Simulation summary

4H-SiC (space group P63mc), Mg on Si's site next to a vacancy of C, 4H polytype, charge +1, spin 1/2, on the hexagonal site of Si and the quasi-cubic site of C, about C1 symmetry, nucleus: Si with 4 C at 1.85 to 1.89 Å, 1.85 Å from the atom with the most spin, mean of 2 alike | DD-PBE0 on HSE06 geometries | integrated spin magnetization in the atom's Voronoi volume 0.007 electrons
H/Si(100)-(2×1) (1 ML, one H per dimer atom), O atom (in C5H3F6O2; bonded to H and C; donating an H bond to O) of reacted hexafluoroacetylacetone (enol) (turned into C5H3F6O2 (with H from the slab, on Si)), θ = 0.85 nm⁻² | r2SCAN+rVV10 (remark: other products may be lower) | O–H bond length 0.97 Å | O–C bond length 1.34 Å | hydrogen-bond distance from the donated H to the O acceptor 1.82 Å | Δz above the uppermost heavy atom of the adsorbate-free surface 3.4 Å
(Si2Ga)≡N• dangling bond near the Si₃N₄/polar GaN interfaces, 1.5 Å into the amorphous Si3N4 from interface 1, the Ga face, (0001), of GaN against Si3N4, total charge 0, reaction: N-H + H′2 → N-H′ + HH′ | r2SCAN meta-GGA (remark: one path at one site in one model; only H's modes are counted; not checked against measurements) | zero-point energy correction to the forward activation energy, with hydrogen -0.108 eV | ΔZPE of the forward barrier for D -0.076 eV | ΔZPE of the reverse barrier with hydrogen -0.108 eV | ΔZPE‡_rev (D) -0.077 eV | zero-point energy correction to the reaction energy, with hydrogen 0.000 eV | ZPE(final state) − ZPE(initial state), D isotope 0.000 eV
aqueous [SiO2(OH)2]²⁻, tetrahedral, singlet | ωB97M-V/SMD//B3LYP-D4 with no outer waters | Si–O(oxo) Wiberg bond order 1.00 | bond order between silicon and coordinated OH⁻ from Wiberg analysis 0.59
Al_Hf–V_O complex at the 180° (010) domain wall in orthorhombic Pca2_1 HfO₂, X2^- mode changes sign across the DW, polar layers unshifted (locally Pbca), q = +1, pair at (0, 0, 0) and (-0.25, -0.25, 0.25) in the nonpolar reference cell, O_3c site, 1 pair/53 Å² of DW, DW motion by O shifts across the cation plane | r2SCAN+rVV10 (remark: not checked against measurements) | barrier to domain-wall motion in the defect-free reference, same wall area 0.826 eV
monoclinic hafnium oxide (space group No. 14), substitutional magnesium on the hafnium site (Mg_Hf), charge 0, atom: Mg with 7 O at 2.03 to 2.33 Å, part of the defect | HSE06 ΔSCF on r2SCAN geometries (remark: such values missed their lab check, which had only other elements; the frozen core may make Mg's shifts 10 to 20% too large) | Mg 2p BE shift referenced to the magnesium-on-hafnium defect with charge -2 0.63 eV
free-standing 2H-MoTe₂ monolayer with an adsorbed Na atom | HSE06 hybrid DFT (remark: not checked against measurements) | binding energy of the free neutral atom to the sheet (positive if bound) 1.04 eV
amorphous indium gallium zinc oxide with an atomic ratio of In:Ga:Zn = 1:3:6, O atom (neighbours Ga at 1.79 Å (which has 4 O), Ga at 1.82 Å (4 O), Zn at 2.34 Å (5 O)), no defects, quench #2, broadening = 1 eV, energy calibrated to expt. ZnO peak | LAK with a full core hole on r2SCAN geometries (remark: not checked against measurements; a learned potential made the glass) | cross section at the 1st of 4 maxima in the O K-edge NEXAFS spectrum 0.90 Mb | X-ray absorption cross-section σ at the 2nd of 4 O K-edge peaks 0.82 Mb | maximum cross-section of the 3rd of 4 peaks in the O K-edge absorption spectrum 0.61 Mb | O K-edge XAS peak cross-section (peak 4 of 4) 0.46 Mb
Y-doped polar orthorhombic HfO₂ (Pca2₁) with Y on 6.25% of cation sites and charge-compensating vacancies on 1.56% of O sites, (001) epitaxial film, -3% biaxial strain, alloy modeled by one Hf₃₀Y₂O₆₃ SQS | r2SCAN+rVV10 | average Bader charge of Y 2.23 e | average Bader charge of Hf 2.72 e | average Bader charge of O -1.36 e
gas-phase electron-impact dissociative ionization Mo(OAc)₂ + e⁻ → OAc⁺ (rearranged) + Mo(OAc) + 2e⁻ | ωB97M-V//ωB97X-D3(BJ) (remark: not checked against measurements) | 0 K thermochemical threshold energy 13.14 eV
gas-phase DI channel e⁻ + H₂NO → 2e⁻ + NH₂⁺ + O | CCSD(T)//ωB97X-D3(BJ) (remark: not checked against measurements) | 0 K thermochemical threshold energy 14.82 eV
gas-phase dissociative electron attachment e⁻ + Me2C=CH2 → CH3C(CH)CH3⁻ + H, parent molecule: isobutene | CCSD(T)//ωB97X-D3(BJ) (remark: not checked against measurements) | 0 K thermochemical threshold energy 4.02 eV
the aqueous half-reaction [MoO3(OH)]⁻ + 2 H2O + e⁻ ⇌ [MoO(OH)5]²⁻ | PBE0-D3(BJ)/SMD//B3LYP-D4 with no outer waters and a literature proton hydration energy (remark: the same calculation in ωB97M-V/SMD missed its lab check; the method's mean absolute error on like measurements is 0.38 V) | standard reduction potential vs. SHE -1.78 V
half-Heusler MgCuSb (space group No. 216), cell and coordinates from the r²SCAN meta-GGA | PBEsol + Boltzmann transport with a constant relaxation time (remark: the same calculation in r2SCAN missed its lab check on Hall coefficients for a constant mean free path) | ordinary Hall coefficient R0 in the weak-field limit at 295 K (negative for electron-like carriers) 5.18 ×10⁻¹⁰ m³/C
α-quartz SiO2 (space group P3221), As on Si's site next to B on Si's site, charge +1, spin 1/2, about C1 symmetry, nucleus: Si with 4 O at 1.59 to 1.70 Å, 1.7 Å from the atom with the most spin | PBEsol on HSE06 geometries (remark: HSE06, which gave the structure, may spread the hole too far; the isotropic part lacks core polarization) | isotropic part of the ²⁹Si hyperfine tensor 16.7 MHz | axial spin-dipolar term b of the ²⁹Si A-tensor (A∥ = a_iso + 2b) -0.48 MHz
greenockite (cadmium sulfide), substitutional antimony on the cadmium site (Sb_Cd) | r2SCAN+rVV10 with HSE06 band edges (remark: a further charge may be stable) | lower limit of the stable charge states 0.00 e
niobium disilicide (space group No. 180), substitutional platinum on the silicon site (Pt_Si) | RPBE (remark: not checked against measurements) | formation energy relative to the most stable Pt site in the extreme Nb-rich limit, where a native defect has zero formation energy 0.00 eV | formation energy relative to the most stable Pt site in the extreme Si-rich limit, where a native defect has zero formation energy 3.42 eV | relative formation energy of Pt (most stable site = 0) at chemical potentials midway between the two limits 0.28 eV
bare Mo(110), phenylphosphonic acid adsorbed, 1.12 nm² cell | optB88-vdW//r2SCAN+rVV10 (remark: not checked against measurements) | molecular ΔE_ads (negative for binding) -3.56 eV
Ti₂AlN (space group No. 194), 1/3[112̄0](0001) slip, interlayer distance across the slip plane: 2.24 Å | LDA on r2SCAN geometries (remark: not checked against measurements) | unstable stacking-fault energy, also relaxed sideways 919 mJ/m²
gas-phase reaction Al(N(CH3)2)2(CH3O) → Al(N(CH3)2)(CH3N)(CH3O) + CH3 | PBE0-D3(BJ) (remark: not checked against measurements) | reaction enthalpy at 298 K 353.1 kJ mol⁻¹ | ΔrS(298 K, 1 bar) 189 J/(mol K)
a free-standing (100) film of 6 cation layers cut from brookite (Pbca) TiO2, indexed on a 9.2 × 5.4 × 5.1 Å cell, with 1 × (O replaced by 2 Cl) on each face per 28 Å² cell | LDA on r2SCAN+rVV10 geometries (remark: not checked against measurements; these methods wrongly put other TiO2 phases below rutile) | energy relative to the bulk rutile (P42/mnm) phase and free HCl and H2O at 0 K 157.5 meV per cation | ΔE_bulk of the parent crystal vs. rutile (P42/mnm) -31.7 meV per cation
bare Rh(111), Br atom (bonded to 3 Rh of the surface) of adsorbed atomic Br, coverage 1.01 per nm² | r2SCAN ΔSCF on r2SCAN+rVV10 geometries (remark: not checked against measurements) | Br 3d5/2 BE shift (after adding the work function of the surface without adsorbates, reference: Br attached to H in HBr vapor) -3.14 eV | Br 3d5/2 binding-energy shift excluding final-state relaxation, relative to Br bound to H in gaseous HBr and aligned to the vacuum level by adding the adsorbate-free work function 1.09 eV | core-hole screening part of the Br 3d5/2 CLS relative to Br bonded to H in an isolated HBr molecule, with the pre-adsorption surface work function added to the binding energy -4.23 eV
gaseous HfCl4(AsH3), name: (arsine)tetrachlorohafnium | binary-encounter-Bethe (BEB) theory on Hartree-Fock orbitals with an ωB97M-V threshold (remark: not checked against measurements; Hartree-Fock's electronic state may differ from DFT's) | total electron impact ionisation cross-section at 12 eV 0.234 Å² | total electron impact ionisation cross-section at 15 eV 2.08 Å² | total electron impact ionisation cross-section at 20 eV 7.41 Å² | total electron impact ionisation cross-section at 30 eV 14.1 Å² | total electron impact ionisation cross-section at 50 eV 19.2 Å² | total electron impact ionisation cross-section at 70 eV 20.1 Å²
amorphous indium gallium zinc oxide with an atomic ratio of In:Ga:Zn = 1:1:4, Zn atom (bonded to 4 O at 1.89 to 2.32 Å), non-defective cell, melt-quench realization 4 | r2SCAN meta-GGA (remark: such values missed their lab check; a learned potential made the glass) | ⁶⁷Zn NQCC (C_Q) 37.1 MHz | EFG asymmetry parameter η 0.53
gas-phase dissociative electron attachment e⁻ + Ni(MeCp)H → NiH + MeCp⁻ | r2SCAN-D4//ωB97X-D3(BJ) (remark: not checked against measurements) | 0 K thermochemical threshold energy 1.52 eV
amorphous indium gallium zinc oxide with an atomic ratio of In:Ga:Zn = 3:1:2, In atom (bonded to 5 O at 2.06 to 2.17 Å), non-defective cell, melt-quench realization 6 | HSE06 on r2SCAN geometries (remark: such values missed their lab check, which had only other elements; a learned potential made the glass) | nuclear quadrupole interaction constant C_Q(¹¹⁵In) 123 MHz
interstitial H near the interface of HfO2 on Si(001), 3.7 Å into the Si from interface 1, the upper (001) face of Si against HfO2, bonded to 2 Si at charge +1, bonded to 1 Si at charge -1, Fermi level at the VBM of Si, against H2 molecules | r2SCAN meta-GGA (remark: one site in one model; its depth differs with its charge; not checked against measurements) | E_f (q = -1) 2.12 eV
gas-phase dissociative electron attachment e⁻ + NiCp2 → NiCp + Cp⁻ | PBE0-D3(BJ)//ωB97X-D3(BJ) (remark: not checked against measurements) | 0 K thermochemical threshold energy 1.75 eV
clean α-Al₂O₃(0001) slab, Cl atom (bonded to Mo; one of 2 alike) of intact adsorbed MoOCl4, θ = 0.73 nm⁻² | PBEsol ΔSCF on r2SCAN+rVV10 geometries (remark: its lab check passed, but had no case like this; partly dissociated, with a bond stretched by over 18%; a bond of the surface opens; less sure, as electrons probably drifted into a level that the hole pulls down; a charge-transfer final state, so the main line may lie higher) | binding energy Eb of the chlorine 2p3/2 level with respect to the vacuum level of the surface without adsorbates (calibrated to one measured line) 204.13 eV
surface reaction PH(ads) → H(ads) + P(ads) on Si-terminated NiSi₂(111) | RPBE//rev-vdW-DF2 | energy barrier for the surface reaction from the adsorbed initial state 0.15 eV
titanium trialuminide (space group No. 139), substitutional magnesium on the titanium site (Mg_Ti), D0₂₂ phase | PBEsol + defect scattering theory (remark: not checked against measurements) | direction-averaged residual resistivity per atomic percent in the dilute limit 37.4 μΩ cm per at.%
single indium atom substituted into the iridium lattice 3.8 Å beneath the (100) face | RPBE on rescaled rev-vdW-DF2 geometries (remark: the same calculation in rev-vdW-DF2 missed its lab check on pure metals; the real surface reconstructs, unlike this one) | substitutional incorporation energy (In source: gaseous InH₃ minus 3/2 H₂, Ir sink: crystalline Ir) -0.98 eV